{"compound": "monoclinic HfMo₂O₈", "space_group": "C2/c", "system": "ε_[100] = -1.5%, uniaxial", "method": "r2SCAN", "energy relative to the unstrained cell [meV/atom]": 0.908, "uniaxial stress, positive in tension [GPa]": -1.460}
{"compound": "Pb₅SnS₂Te₄", "space_group": "Pm", "system": "ε_biax = -1.2% in the (100) plane", "method": "PBEsol", "energy relative to the unstrained cell [meV/atom]": 2.060, "mean in-plane stress, positive in tension [GPa]": -0.918}
{"compound": "Ga2SiSe", "space_group": "I-42d", "system": "-0.5% biaxial strain in the (100) plane", "method": "LDA", "energy relative to the unstrained cell [meV/atom]": 0.375, "mean in-plane stress, positive in tension [GPa]": -0.483}
{"compound": "InAl₄P₄As", "space_group": "R3m", "system": "ε_[11̄00] = -1%, uniaxial", "method": "PBEsol", "energy relative to the unstrained cell [meV/atom]": 0.754, "uniaxial stress, positive in tension [GPa]": -1.101}
{"compound": "Mg₄Cd₂TeSe₅", "space_group": "P1", "system": "ε_[001] = -2%, uniaxial", "method": "MACE-MPA-0 (machine-learned potential)", "energy relative to the unstrained cell [meV/atom]": 1.606, "uniaxial stress, positive in tension [GPa]": -0.863}
{"compound": "MgCdHg₂Se₄", "space_group": "I4̄2m", "system": "ε_[100] = +1.6%, uniaxial", "method": "PET-OMAD-S+D3(BJ) (machine-learned potential)", "energy relative to the unstrained cell [meV/atom]": 0.462, "uniaxial stress, positive in tension [GPa]": 0.341}
{"compound": "C54 RuAl₂", "system": "ε_biax = -0.5% in the (100) plane", "method": "LDA", "energy relative to the unstrained cell [meV/atom]": 0.922, "mean in-plane stress, positive in tension [GPa]": -2.130}
{"compound": "MgO₂", "space_group": "Pa3̄", "system": "ε_[001] = +1.5%, uniaxial", "method": "WC", "energy relative to the unstrained cell [meV/atom]": 1.373, "uniaxial stress, positive in tension [GPa]": 3.042}
{"compound": "Ga₂TeS", "space_group": "P3̄m1", "system": "[11̄00]–[0001] shear strain: +4.5%", "method": "rVV10", "energy relative to the unstrained cell [meV/atom]": 1.529, "shear stress [GPa]": 0.292}
{"compound": "scheelite-type CaMoO₄", "space_group": "I4₁/a", "system": "ε_biax = +2% in the (110) plane", "method": "r2SCAN", "energy relative to the unstrained cell [meV/atom]": 4.533, "mean in-plane stress, positive in tension [GPa]": 2.738}
{"compound": "cubic RbMgCl₃", "system": "ε_biax = -0.5% in the (110) plane", "method": "PBEsol", "energy relative to the unstrained cell [meV/atom]": 0.336, "mean in-plane stress, positive in tension [GPa]": -0.355}
{"compound": "NiAs-type MgTe", "system": "+3% biaxial (112̄0) strain at constant perpendicular cell length", "method": "LDA", "energy relative to the unstrained cell [meV/atom]": 16.35, "mean in-plane stress, positive in tension [GPa]": 3.188}
{"compound": "ZnTe", "space_group": "F4̄3m", "system": "[001]–[110] shear strain: +1.5%", "method": "MACE-MPA-0 (machine-learned potential)", "energy relative to the unstrained cell [meV/atom]": 0.602, "shear stress [GPa]": 0.428}
{"compound": "YFI2", "space_group": "P63/mmc", "system": "-1.5% biaxial strain in the (11-20) plane", "method": "rVV10", "energy relative to the unstrained cell [meV/atom]": 2.398, "mean in-plane stress, positive in tension [GPa]": -0.935}
{"compound": "RbPBr₆", "space_group": "C2/m", "system": "+3% biaxial (001) strain at constant perpendicular cell length", "method": "LDA", "energy relative to the unstrained cell [meV/atom]": 4.643, "mean in-plane stress, positive in tension [GPa]": 0.737}
{"compound": "rocksalt YN", "system": "[001]–[110] shear strain: +1.2%", "method": "MACE-MPA-0 (machine-learned potential)", "energy relative to the unstrained cell [meV/atom]": 0.850, "shear stress [GPa]": 1.528}
{"compound": "LaLuO₃", "space_group": "Pnma", "system": "ε_[100] = -2%, uniaxial", "method": "r2SCAN", "energy relative to the unstrained cell [meV/atom]": 3.625, "uniaxial stress, positive in tension [GPa]": -3.931}
{"compound": "B2 AuMg", "space_group": "Pm3̄m", "system": "+2.25% biaxial (001) strain at constant perpendicular cell length", "method": "MACE-MPA-0 (machine-learned potential)", "energy relative to the unstrained cell [meV/atom]": 8.312, "mean in-plane stress, positive in tension [GPa]": 3.099}
{"compound": "SiO2", "space_group": "C2", "system": "-2.4% biaxial strain in the (010) plane, other dimensions held", "method": "non-SCC DFTB (tight binding)", "energy relative to the unstrained cell [meV/atom]": 4.755, "mean in-plane stress, positive in tension [GPa]": -2.188}
{"compound": "In₃GaSe₄", "space_group": "R3m", "system": "+3% biaxial (0001) strain at constant perpendicular cell length", "method": "r²SCAN+D3(BJ)", "energy relative to the unstrained cell [meV/atom]": 14.68, "mean in-plane stress, positive in tension [GPa]": 2.598}
{"compound": "Al4P2AsSb", "space_group": "R3m", "system": "+3% biaxial strain in the (0001) plane", "method": "PBEsol", "energy relative to the unstrained cell [meV/atom]": 18.88, "mean in-plane stress, positive in tension [GPa]": 4.197}
{"compound": "anatase TiO₂", "space_group": "I4₁/amd", "system": "ε_biax = +2% in the (100) plane", "method": "PET-MAD-S 1.6 (machine-learned potential)", "energy relative to the unstrained cell [meV/atom]": 7.184, "mean in-plane stress, positive in tension [GPa]": 4.863}
{"compound": "InGaSSe", "space_group": "R3m", "system": "ε_biax = -2% in the (0001) plane", "method": "PET-OMat-S+D3(BJ) (machine-learned potential)", "energy relative to the unstrained cell [meV/atom]": 6.540, "mean in-plane stress, positive in tension [GPa]": -2.191}
{"compound": "α-PbO2", "space_group": "Pbcn", "system": "-0.5% uniaxial strain along [100]", "method": "vdW-DF3-opt2", "energy relative to the unstrained cell [meV/atom]": 0.083, "uniaxial stress, positive in tension [GPa]": -0.358}
{"compound": "In₅GaAs₃PSb₂", "space_group": "P1", "system": "ε_biax = -1.2% in the (010) plane", "method": "r²SCAN+D3(BJ)-ATM", "energy relative to the unstrained cell [meV/atom]": 2.160, "mean in-plane stress, positive in tension [GPa]": -1.015}
{"compound": "Ba3SrC8", "space_group": "C2", "system": "+5.4% shear strain between [100] and [010]", "method": "PBEsol", "energy relative to the unstrained cell [meV/atom]": 5.194, "shear stress [GPa]": 1.397}
{"compound": "Ge₃Si", "space_group": "Pmma", "system": "ε_biax = +3% in the (010) plane", "method": "Tersoff (force field)", "energy relative to the unstrained cell [meV/atom]": 21.12, "mean in-plane stress, positive in tension [GPa]": 4.886}
{"compound": "ZnHgTi₂O₆", "space_group": "R3", "system": "ε_[0001] = -1.2%, uniaxial", "method": "PBEsol", "energy relative to the unstrained cell [meV/atom]": 0.800, "uniaxial stress, positive in tension [GPa]": -1.925}
{"compound": "MgZnO₂", "space_group": "Pmmn", "system": "ε_biax = -1.5% in the (100) plane", "method": "rigid-ion Morse (force field)", "energy relative to the unstrained cell [meV/atom]": 4.855, "mean in-plane stress, positive in tension [GPa]": -5.706}
{"compound": "InSiS₃", "space_group": "P3̄1m", "system": "ε_biax = +1% in the (0001) plane", "method": "rVV10", "energy relative to the unstrained cell [meV/atom]": 1.887, "mean in-plane stress, positive in tension [GPa]": 1.373}
{"compound": "SnGe₆Si", "space_group": "I4̄", "system": "ε_biax = +1% in the (001) plane", "method": "GFN1-xTB (tight binding)", "energy relative to the unstrained cell [meV/atom]": 1.520, "mean in-plane stress, positive in tension [GPa]": 0.982}
{"compound": "GaAlAs₂", "space_group": "P3m1", "system": "ε_biax = +1.5% in the (0001) plane", "method": "optPBE-vdW", "energy relative to the unstrained cell [meV/atom]": 4.688, "mean in-plane stress, positive in tension [GPa]": 2.113}